First-principles data

The bound P–vacancy pair, with the vacancy on the Ta site, in TaSi$_2$ (tantalum disilicide) (P6$_2$22) (P next to 7 Si and 2 Ta, including the vacancy's formation, P taken from PH3 with release of H2, removed Ta referred to the pure element) was studied in PBEsol on rescaled r2SCAN geometries (remark: not checked against measurements), where its solution energy (without zero-point energy) equals 3.98 eV and its solution energy (with zero-point energy from r2SCAN) equals 3.79 eV. Within PBE0-D3(BJ) on r2SCAN+rVV10 geometries, one triplet O2 molecule in ZrO$_2$ (amorphous) (at one cell's lowest site, centred 1.36 Å from the nearest atom of the undisturbed glass, closest contact O to Zr 2.32 Å) (remark: not checked against measurements; a learned potential made the glass; bonds of the glass change; the search can miss sites where the gas takes an electron or reacts; the gas is partly an ion, which semilocal DFT favours; some of the gas's spin passes to the glass) is found to have a solution energy (from the free gas, negative if bound) of 1.31 eV. Within PBEsol on r2SCAN geometries, Hf on Si's site in WSi2 (I4/mmm) (rich limits set by the pure elements or spontaneous vacancies, ignoring other compounds) (remark: not checked against measurements; may not be converged with the cell's size) is found to have a solution energy (W-rich, Hf from bulk Hf) of 1.50 eV and a solution energy (Si-rich, Hf from bulk Hf) of 2.17 eV. Within RPBE on r2SCAN geometries, the Be$_{\mathrm{Ru}}$ defect in RuSi (ruthenium monosilicide) (Pm-3m) (remark: not checked against measurements) is found to have a solution energy (against bulk Be and bulk Ru) of 2.69 eV. Within PBEsol on r2SCAN geometries, the Bi$_{\mathrm{Ta}}$ defect in TaN (tantalum nitride) (P-6m2) (remark: not checked against measurements) is found to have a solution energy (against bulk Bi and bulk Ta) of 6.93 eV. Within r2SCAN+rVV10 on rescaled r2SCAN geometries, the N$_{\mathrm{i}}$ defect in NiSi$_2$ (nickel disilicide) (Fm-3m) (most stable site, N next to 2 Si and 1 Ni, N taken from N2 gas) (remark: not checked against measurements) is found to have a solution energy (without zero-point energy) of 1.45 eV and a solution energy (with zero-point energy from r2SCAN) of 1.49 eV. The Ta$_{\mathrm{W}}$ defect in WC (tungsten carbide) (P-6m2) was studied in r2SCAN meta-GGA (remark: not checked against measurements), where its solution energy (against bulk Ta and bulk W) equals -0.20 eV. Within HSE06 on r2SCAN geometries, an Co atom inserted into amorphous La$_2$O$_3$ (charge +3, Fermi level at mid-gap, mean over cells' lowest sites) (remark: not checked against measurements; a learned potential made the glass; charge or spin leaves the guest in some cells; the glass settled further in some cells) is found to have a solution energy (against a free Co atom) of -2.63 eV. Within PBEsol on r2SCAN geometries, K on Si's site in Ni3Si (Pm-3m) (rich limits set by the pure elements or spontaneous vacancies, ignoring other compounds) (remark: not checked against measurements) is found to have a solution energy (Ni-rich, K from bulk K) of 4.89 eV and a solution energy (Si-rich, K from bulk K) of 7.01 eV. The Cl$_{\mathrm{i}}$ defect in Pd$_2$Si (palladium silicide) (P-62m) (most stable site, Cl next to 9 Pd and 2 Si, host Si displaced off the lattice sites, Cl taken from HCl with release of H2) was studied in RPBE on rescaled r2SCAN geometries (remark: not checked against measurements), where its solution energy (without zero-point energy) equals 3.31 eV and its solution energy (with zero-point energy from r2SCAN) equals 3.30 eV. The Sn$_{\mathrm{i}}$ defect in HfN (hafnium nitride) (Fm-3m) was studied in optB86b-vdW on r2SCAN geometries (remark: not checked against measurements; it pushes an atom of N off its site), where its solution energy (against bulk Sn) equals 12.97 eV. The Pd$_{\mathrm{Mo}}$ defect in MoP (molybdenum phosphide) (P-6m2) (rich limits set by the pure elements or spontaneous vacancies, ignoring other compounds) was studied in PBEsol on r2SCAN geometries (remark: not checked against measurements), where its solution energy (Mo-rich, Pd from bulk Pd) equals 1.73 eV and its solution energy (P-rich, Pd from bulk Pd) equals 0.21 eV.